Task: estimate the r²SCAN+rVV10 result for monoclinic Y4ZnPTe2 (P2/m).
Answer: mean Bader basin volume (Y) 16.8 Å³, mean Bader basin volume (Zn) 32.8 Å³, mean Bader basin volume (P) 32.1 Å³ and mean Bader basin volume (Te) 39.6 Å³

Task: estimate the r2SCAN result for Sc5Ga4 (C2/m).
Answer: colour CIELAB (L*) 73, colour CIELAB (a*) 3, colour CIELAB (b*) 5 and colour CIELAB (C*) 6

Task: estimate the r2SCAN result for cubic Sr2Au6Al (Fm-3m).
Answer: unscreened plasma energy of free electrons 5.75 eV, lowest plasmon 10.83 eV, plasmonic quality −ε1/ε2 at 633 nm 0.56, sunlight absorbed by an opaque piece 31 %, daylight through a 10 nm film 24 % and mean interband ε2 from 800 to 2500 nm 28

Task: estimate the r2SCAN result for tetragonal DyFe2B2 (I4/mmm).
Answer: mean interband ε2 from 800 to 2500 nm 28

Task: estimate the r²SCAN+rVV10 result for monoclinic CaH4I2O10·4H2O (C2/c).
Answer: energy above hull 39 meV/atom, cohesive energy 3.52 eV/atom, density 3.32 g/cm³ and formation energy with spin-orbit coupling -0.997 eV/atom

Task: estimate the r2SCAN result for hexagonal Ta5N6 (P63/mcm).
Answer: reflectance (450 nm) 46 %, reflectance (550 nm) 46 %, reflectance (633 nm) 49 % and reflectance (650 nm) 50 %

Q: What does r2SCAN give for Y3Mg3CuSn2 (P-62m)?
A: The states at the Fermi level is 0.30 per eV per atom.

Q: What does HSE06 give for tetragonal Ba2CuF6 (I4/mmm)?
A: The sizes of the largest moments within atomic spheres (Cu) is 0.81 μB.

Q: What does r2SCAN give for tetragonal Zr2TcTl (P4/mmm)?
A: The interband ε2 (0.5 eV) is 54, the interband ε2 (0.75 eV) is 39, the interband ε2 (1 eV) is 25, the interband ε2 (1.25 eV) is 23, the interband ε2 (1.5 eV) is 27 and the interband ε2 (2 eV) is 31.

Q: What does r²SCAN+rVV10 give for Ni(NH3)4(SCN)2 (C2/m)?
A: The electron density of states mass is 4.2 m_e, the effective density of conduction states at 300 K is 2.1e+20 per cm³, the distance to the next conduction band of its spin is 0.04 eV, the distance to the conduction bottom of the other spin is 0.55 eV, the hole mass is 15 m_e and the hole density of states mass is 12 m_e.

Q: What does r2SCAN give for cubic ScMgPdIn (F-43m)?
A: The states at the Fermi level is 0.30 per eV per atom.

Q: What does r2SCAN give for MgCuZn (P-4m2)?
A: The colour CIELAB (L*) is 87, the colour CIELAB (a*) is 4, the colour CIELAB (b*) is 3 and the colour CIELAB (C*) is 5.

Task: estimate the r2SCAN result for monoclinic Tl2AgF8 (C2/m).
Answer: mean Bader basin volume (Tl) 14.7 Å³, mean Bader basin volume (Ag) 15.4 Å³ and mean Bader basin volume (F) 14.5 Å³

Q: What does r2SCAN give for Gd2MgTiO6 (P21/c)?
A: The electron density of states mass is 5.7 m_e, the effective density of conduction states at 300 K is 3.4e+20 per cm³, the distance to the next conduction band of its spin is 0.01 eV, the hole mass is 3.3 m_e, the hole density of states mass is 3.8 m_e and the effective density of valence states at 300 K is 1.8e+20 per cm³.

Task: estimate the r²SCAN+rVV10 result for monoclinic Tl2(OH)Cl (P21/m).
Answer: electron mass (along b) 0.24 m_e, electron mass (along [10−1]) 0.39 m_e and electron mass (at 16° from [101]) 0.54 m_e

Task: estimate the r2SCAN result for tetragonal Sc4PdPt3 (P4/mmm).
Answer: shear modulus 44.4 GPa, Young's modulus 121 GPa, Poisson ratio 0.36, density 10.2 g/cm³, hydrostatic bulk modulus 144 GPa and universal anisotropy index 0.19

Q: What does r2SCAN give for monoclinic Li2Cu2PuS4 (C2/m)?
A: The band centre from the valence band top (filled shells, S 3p) is -3.21 eV.

Task: estimate the r²SCAN+rVV10 result for orthorhombic BaGa2Se2S2 (Cccm).
Answer: gap slope with pressure -16.4 meV/GPa, calculated gap slope with log volume 0.55 eV, calculated least direct gap slope with log volume 0.69 eV and hydrostatic bulk modulus 33.2 GPa

Task: estimate the r2SCAN result for tetragonal Sc4Mg5Zr (P4/mmm).
Answer: reflectance (450 nm) 58 %, reflectance (550 nm) 61 %, reflectance (633 nm) 57 % and reflectance (650 nm) 57 %

Task: estimate the r2SCAN result for rhombohedral UHfN2 (R-3m).
Answer: permittivity at 633 nm (ε1) -4.0 and permittivity at 633 nm (ε2) 10

Task: estimate the r2SCAN result for tetragonal Sc4ZrCu (P4/mmm).
Answer: states at the Fermi level 1.21 per eV per atom

Task: estimate the r2SCAN result for tetragonal MgGa5Al (P4/mmm).
Answer: nearest neighbours (Ga–Al) 2.70 Å and nearest neighbours (Mg–Ga) 2.86 Å

Task: estimate the r2SCAN result for tetragonal La2Zn3GaGe4 (P-4m2).
Answer: unscreened plasma energy of free electrons 5.06 eV, least unscreened plasma energy over polarisations 1.85 eV, lowest plasmon 14.01 eV, plasmonic quality −ε1/ε2 at 633 nm 0.01, sunlight absorbed by an opaque piece 36 % and daylight through a 10 nm film 15 %

Q: What does r2SCAN give for rhombohedral SrMgAu4Zn2 (R-3m)?
A: The mean Bader charge (Sr) is 1.44 e, the mean Bader charge (Mg) is 1.63 e, the mean Bader charge (Au) is -1.00 e and the mean Bader charge (Zn) is 0.46 e.